## VTiSi₄ in Amm2, no. 38, +1.2% biaxial strain parallel to (001)
LDA (VWN) results
N(E) within ~0.2 eV of E_F: 0.526 states/eV per atom